{"formula": "alpha-quartz germania", "xc": "HSE06", "ΔHf [eV atom⁻¹]": -1.68, "expt.": "formation enthalpy = -551 kJ/mol (hexagonal, 298 K)"}
{"formula": "Ho2SBr2", "sg": "No. 166", "xc": "rev-vdW-DF2", "ΔHf [eV atom⁻¹]": -1.92}
{"formula": "Ba5Sb2O2", "sg": "No. 46", "xc": "r²SCAN", "ΔHf [eV atom⁻¹]": -1.98}
{"formula": "chalcopyrite MgSiAs2", "sg": "I-42d", "xc": "HSEsol", "ΔHf [eV atom⁻¹]": -0.40}
{"formula": "BaAuSn3", "sg": "No. 107", "xc": "r²SCAN", "ΔHf [eV atom⁻¹]": -0.56}
{"formula": "BaNd2ZnS5", "sg": "No. 140", "xc": "r²SCAN", "ΔHf [eV atom⁻¹]": -2.10}
{"formula": "VS4I", "sg": "P-1", "xc": "r2SCAN+rVV10", "ΔHf [eV atom⁻¹]": -0.53}
{"formula": "CoZn4", "sg": "P213", "xc": "r²SCAN", "ΔHf [eV atom⁻¹]": 0.00}
{"formula": "Y3HfN4", "sg": "Pm-3m", "xc": "r²SCAN", "ΔHf [eV atom⁻¹]": -1.92}
{"formula": "ZrRhGe", "sg": "No. 62", "xc": "r²SCAN", "ΔHf [eV atom⁻¹]": -1.00}
{"formula": "Zr6Co2N", "sg": "No. 12", "xc": "r²SCAN", "ΔHf [eV atom⁻¹]": -0.58}
{"formula": "LaPd3In6", "sg": "No. 59", "xc": "r²SCAN", "ΔHf [eV atom⁻¹]": -0.63}
{"formula": "Mg2MnWO6", "sg": "No. 146", "xc": "r2SCAN+U", "ΔHf [eV atom⁻¹]": -2.54}
{"formula": "LiSrSb", "sg": "No. 62", "xc": "r2SCAN+rVV10", "ΔHf [eV atom⁻¹]": -1.14}
{"formula": "ordered TiGe0.5Si1.5", "sg": "No. 20", "xc": "r²SCAN", "ΔHf [eV atom⁻¹]": -0.47}
{"formula": "ordered LiSn0.5Ge0.5S2", "sg": "No. 121", "xc": "r²SCAN", "ΔHf [eV atom⁻¹]": -0.86}